Calculated properties

Crystal & Case & Method & Remark & Result \\
\hline
Rh(cyclo[CH2CH2CHCHCH2CHCHCH])Cp adsorbed on Rh(111) & - & r2SCAN+rVV10//rev-vdW-DF2 & the same calculation in rev-vdW-DF2 missed its lab check; a bond is so stretched that an adsorbate may be little more than its pieces; the slab's lower magnetic state isn't used & formation energy w.r.t. Rh(s) + CH$_4$(g) + H$_2$(g) 12.50 eV \\
gas-phase reaction SiCl(CH3)3 + Si(NH2)4 → Si(CH3)3(NHSi(NH2)3) + HCl & second reactant: a molecular model of an amino group; surface modeled: silicon nitride & PW6B95-D3(BJ)//ωB97X-D3(BJ) & not checked against measurements & enthalpy change at 298 K from the separated reactants to the singlet activated complex of step 2 of 2 7.2 kJ mol⁻¹ \\
initially clean W(110) after adsorption of 1.2 Cl atoms per nm² & reaction Cl(g) → Cl(surface), A = 0.85 nm² per surface cell & RPBE//r2SCAN+rVV10 & r2SCAN+rVV10 missed its lab check & mean energy change of the reaction on going from zero to this coverage -3.64 eV \\
(2×1) reconstruction of clean Si(001) & band of the rock of BH2 bonded to two Ge (one mode per cell) at the reacting site after the step BH3(g) → BH2* + H* (at the two atoms of one dimer (bare Ge and bare Ge)), A$_{cell}$ = 2.4 nm² & rev-vdW-DF2 & not checked against measurements; the product may have lower forms & integrated IR absorption intensity per cell, polarised along the surface normal 0.0 km/mol \\
clean (111) facet of Cu & full inhibitor layer of chlorotrimethylsilane (bound by SiMe3Cl → SiC3H9* + Cl*), A = 1.48 nm², θ = 2.0 molecules nm⁻² & RPBE//r2SCAN+rVV10 & r2SCAN+rVV10 missed its lab check on layers' densities and losses; this layer may not form & layer-averaged reaction energy per molecule 0.87 eV; ΔE for re-adding the most weakly bound molecule to the layer 0.94 eV \\
reaction Co(Cp)* + O* → Co* + cyclo[CH(O)CHCHCHCH]* on Co(0001) & - & optB88-vdW//rev-vdW-DF2 & this method puts whole depositions too far uphill & reaction energy for separately adsorbed reactants and products 1.41 eV \\
adlayer of NiCp on Ni/Si-terminated NiSi(111) & lateral cell area: 1.54 nm² & rev-vdW-DF2 & at best metastable in rev-vdW-DF2; a forced packing, past saturation; lies above a mixture of thinner and denser layers in rev-vdW-DF2 & work function at a coverage of 4.5 per nm² 4.46 eV; average Bader charge per adsorbate at a coverage of 4.5 nm⁻² -0.36 e \\
an extra Li atom in amorphous Ta2N & relaxed from the largest voids, mean over sites & DFT-r2SCAN & not checked against measurements; a learned potential made the glass; the glass settled further at some sites & E$_{sol}$ vs. bulk Li -0.24 eV \\
the aqueous cleavage of the In-P bond of In(OH)2(H2O)-PH2 (a cluster model of InP) by HCl & 3 further explicit waters, etchant at 1 mol/L, its parts already together, a path on which the metal first binds the new group & r2SCAN-D4/SMD//B3LYP-D4 & this method missed its lab check; includes the metal's uptake of water; the metal may hold too few waters & complexation free energy at 25 °C (reactant complex minus separated reactants) -48.4 kJ mol⁻¹; Gibbs energy of activation Δ‡G for TS1 measured from the isolated reactants (formation of the In-Cl bond, 25 °C) -37.3 kJ mol⁻¹; free energy of intermediate 1 (bond not yet cleaved, new ligand other than water bound to the metal) at 25 °C with respect to the separated reactants -73.4 kJ mol⁻¹; relative Gibbs energy of TS2 (hydrogen transfer, 25 °C, separated reactants as zero) 4.2 kJ mol⁻¹; ΔG(IM2) relative to isolated reactants (bond unbroken, new metal-bound group other than H₂O, T = 25 °C) -42.7 kJ mol⁻¹; TS3 free energy vs. free reactants (In-P bond rupture, 25 °C) -35.1 kJ mol⁻¹ \\
Ta$_3$AlC$_2$ MAX phase & r2SCAN lattice parameters and atomic positions & r2SCAN + Boltzmann transport with a constant mean free path & not checked against measurements & three-axis average of the transverse orbital MR at a field-mean free path product of 100 T nm 7.4 %; three-axis average of the transverse orbital MR at a field-mean free path product of 1000 T nm 250 %; longitudinal orbital magnetoresistance Δρ/ρ at Bℓ = 100 T nm, averaged over three axes 2.0 %; longitudinal orbital magnetoresistance Δρ/ρ at Bℓ = 1000 T nm, averaged over three axes 18 % \\
amorphous In-Ga-Zn oxide (In:Ga:Zn = 5:1:6) & O atom (bonded to 2 In and 2 Zn; 3.47 Å from the defect) at interstitial H (charge -1; as H on metal; nearest metals Zn at 1.7 Å, Zn at 1.8 Å, In at 2.6 Å, In at 2.9 Å and Ga at 3.0 Å) & DFT-r2SCAN & not checked against measurements; a learned potential made the glass; usually not the lowest form at this charge; without the cell's charged background, about 0.2 eV higher per unit of positive charge; with the core hole its sign may differ & initial-state contribution to the O 1s binding energy shift from the average over O atoms in the defect-free film 0.04 eV; initial-state O 1s core-level shift (CLS) from the same atom's binding energy in the pristine structure 0.15 eV \\
gaseous PtBr2 & name: platinum dibromide & B2GP-PLYP-D3(BJ)//ωB97X-D3(BJ) & the singlet is spin-contaminated, so the true gap is probably about twice this & singlet energy relative to the triplet (without ZPE) 0.24 eV \\